compound & symmetry & case & method & remark & result \\
\hline
MgAg6Al & P-6m2, #187 & - & vdW-DF2 & doubtful & electronic density of states near the Fermi level (within about 0.4 eV) 0.317 states/eV per atom \\
Ca2MnV2O8 & C2/m, #12 & - & PBEsol & - & electronic density of states near the Fermi level (within about 0.4 eV) 0.354 states/eV per atom; spin polarisation near the Fermi level 24.07 %; G_VRH 56.39 GPa; Hill-averaged Young's modulus 148.9 GPa; frequency of the highest optical mode at Γ in the computed cell 694.5 1/cm; largest atomic spin magnetic moment 2.590 Bohr magnetons \\
ZrIn2Al & I4/mmm, #139 & neutral aluminum interstitial (Al_{i}), simulation box of 36 atoms & PBEsol & - & electronic density of states near the Fermi level (within about 0.4 eV) 0.281 states/eV per atom \\
TiB & Cmcm & - & MS-PBEl & - & electronic density of states near the Fermi level (within about 0.4 eV) 0.531 states/eV per atom \\
Y3Zn2Al3 & Cmcm, #63 & - & vdW-DF-cx & - & electronic density of states near the Fermi level (within about 0.4 eV) 0.701 states/eV per atom \\
Cr3HfTi2N6 & P3m1, #156 & neutral nitrogen-site vacancy (V_{N}) (site 5 of 6), simulation box of 48 atoms & PBEsol & - & electronic density of states near the Fermi level (within about 0.4 eV) 0.471 states/eV per atom; spin polarisation near the Fermi level 17.91 %; total spin moment per cell 24.68 Bohr magnetons; largest atomic spin magnetic moment 2.126 Bohr magnetons \\
TiW & I4/mmm, #139 & - & PBEsol & - & electronic density of states near the Fermi level (within about 0.4 eV) 1.325 states/eV per atom \\
Hf5ZrVN7 & R3m, #160 & - & PBEsol & not the ground state; doubtful & electronic density of states near the Fermi level (within about 0.4 eV) 0.405 states/eV per atom \\
Ba3Hf2BiO9 & P-3, #147 & - & optB88-vdW & doubtful: the average over energy may be far from the value at the Fermi level itself, and can even change the other way & electronic density of states near the Fermi level (within about 0.4 eV) 0.180 states/eV per atom \\
HfTiAsP & P-6m2 & Sc substituting for Hf, 1 in 8 & SG4 & - & electronic density of states near the Fermi level (within about 0.4 eV) 0.366 states/eV per atom \\
CaCo2BP & I4mm, #107 & palladium-on-cobalt substitution (Pd_{Co}), 1/10 substitution & r2SCAN & - & electronic density of states near the Fermi level (within about 0.4 eV) 0.401 states/eV per atom \\
NbIr2Cu & I4/mmm, #139 & iron-on-copper substitution (Fe_{Cu}), 20% Fe doping & HISS & - & electronic density of states near the Fermi level (within about 0.4 eV) 0.306 states/eV per atom; spin polarisation near the Fermi level -1.77 %; total spin moment per cell 3.525 Bohr magnetons; largest atomic spin magnetic moment 3.493 Bohr magnetons \\